Calculations on a 2D form of monoclinic In2Ga2S3Se [Cm, No. 8] (thickness 1 layer) with HSE06@PBE (remark: doubtful) yield an electron affinity of 3.97 eV.
With DFT (PBEsol), we obtain for the Co(Li) defect (site 3 of 3) in beta-Li3TaO4 (1-in-12 replacement) a M_tot per cell of 2 μ_B and a largest on-site spin moment of 1.910 μ_B.
With HSE06 hybrid DFT, we obtain for Zn2SSe [Pmc21] a computed widest DOS gap near the Fermi level EF of 2.685 eV and a computed HOMO-LUMO energy gap ΔEHL of 2.685 eV.
With r2SCAN+rVV10, we obtain for a sheet of VSn2Se6 [P-31m] (1 layer) (remark: doubtful: the cells may differ in a second way, such as a distortion that only some of them made, so their differences needn't come from the stated change) a density of electronic states g(E) within roughly 0.2 eV on either side of the Fermi level of 0.341 states/eV per atom.
Calculations on WHfTiS6 [P312] with DFT-LDA yield a density of electronic states g(E) within roughly 0.4 eV on either side of the Fermi level of 0.561 states/eV per atom and a largest on-site spin moment of 0.000 μ_B.
Calculations on monoclinic Fe5W3B8 [C2, No. 5] with DFT (PBEsol) yield a density of electronic states g(E) within roughly 0.4 eV on either side of the Fermi level of 0.635 states/eV per atom, a spin polarization near the Fermi level of -26.78 %, a largest on-site spin moment of 1.569 μ_B and an energy of mixing ΔE_mix (reference states: WB and FeB, both in space group I41/amd) of 76.78 meV per atom.
With r2SCAN+SOC, we obtain for the (1 1 0) tetragonal Au5AgZn4 surface [P4/mmm, No. 123] (film thickness 8.6 Å) (remark: doubtful: it includes the strain energy of another functional's geometry) a surface energy of 0.97 J/m^2.
With r2SCAN meta-GGA, we obtain for the (110) surface of RuIrCuAl [P4mm] (10.1 Å film) a work function φ of 4.90 eV.
With MS1, we obtain for a vanadium substitutional on Nb (8-fold site) in rhombohedral Nb3Ru4In [R-3m, No. 166] (1-in-12 replacement) (remark: doubtful: it includes the strain energy of another functional's geometry) a ΔE_sub of -0.45 eV.
With DFT-LDA, we obtain for monoclinic Sc6P2As3Sb [C2/m, No. 12] (remark: doubtful: it includes the strain energy of another functional's geometry) a formation energy of -1.38 eV per atom.
Calculations on the (1 0 0) monoclinic InGa2P3 surface [C2/m, No. 12] (film thickness 11.9 Å) with DFT-LDA yield an electron affinity of 4.38 eV.
Calculations on a (110) film of Pd8ZnIn2 (about 12 Å thick (on the ordered crystal's own axes), with Cd for the outermost In) with HSE06 hybrid DFT yield a computed VBM–CBM gap of 0.00 eV.
With r2SCAN meta-GGA, we obtain for rhombohedral Sc2AsPO6 [R3m, No. 160] a C33 of 88.99 GPa, a C44 of 23.64 GPa, an energy of mixing ΔE_mix (reference states: ScAsO3 and ScPO3, both in space group R3m) of 4.449 meV per atom, a Poisson's ratio from the Hill-averaged bulk and shear moduli of 0.357, a polycrystalline longitudinal elastic wave velocity vl of 6.317 km s⁻¹ and an isotropic aggregate VS of 2.975 km s⁻¹.
Calculations on the (10-10) hexagonal La3IrSn3Ge2 surface [P-62m, No. 189] (film thickness 13.2 Å) with mBEEF (remark: doubtful: the cells may differ in a second way, such as a distortion that only some of them made, so their differences needn't come from the stated change) yield a work function φ of 2.76 eV.
With HSE06 hybrid DFT, we obtain for tetragonal TaMo23Ir8 [I-4m2, No. 119] a density of electronic states g(E) within roughly 0.4 eV on either side of the Fermi level of 0.835 states/eV per atom.
With WC, we obtain for the (1 0 0) tetragonal Au4Cu3 surface [I4/mmm, No. 139] (film thickness 4.4 Å) (remark: doubtful) a density of electronic states g(E) within roughly 0.2 eV on either side of the Fermi level of 0.339 states/eV per atom.
Calculations on the Rb(Ba) defect (site 1 of 2) in orthorhombic Ba4GaTaO8 [Cmmm, No. 65] (8.33% Rb doping) with BEEF-vdW yield a computed widest DOS gap near the Fermi level EF of 3.639 eV and a computed HOMO-LUMO energy gap ΔEHL of 0.000 eV.
Calculations on the (1 0 1) tetragonal Y2ScCu3 surface [P4/mmm, No. 123] (film thickness 9.6 Å) with r2SCAN meta-GGA yield a work function φ of 3.49 eV.
With r2SCAN meta-GGA, we obtain for SrPdAg4 [F-43m] a cell parameter a of 7.843 angstrom.
Calculations on the (0 1 0) orthorhombic In5AlAs3Sb3 surface [Amm2, No. 38] (film thickness 8.6 Å) with SevenNet-l3i5 (machine-learned potential) (remark: doubtful: the cells may differ in a second way, such as a distortion that only some of them made, so their differences needn't come from the stated change) yield a surface energy of 0.25 J/m^2.
Calculations on the v(Br)[0] defect (site 1 of 3) in orthorhombic K2CuBr3 [Pnma, No. 62] (48-site supercell, all Δμ = 0 relative to the elemental phases) with r2SCAN meta-GGA yield a defect formation energy of 4.05 eV.
With rev-vdW-DF2, we obtain for a 2D form of orthorhombic Sn2Te3 [Pnma, No. 62] (thickness 1 layer) a work function φ of 5.17 eV.
With r2SCAN meta-GGA, we obtain for a neutral Cu interstitial in CsAgO [I4/mmm] (36-atom cell) a M_tot per cell of 1 μ_B and a largest on-site spin moment of 0.187 μ_B.
Calculations on a (100) film of NbPt (about 9 Å thick, with Ta for the outermost Nb) with PBEsol+SOC yield a work function φ of 4.99 eV.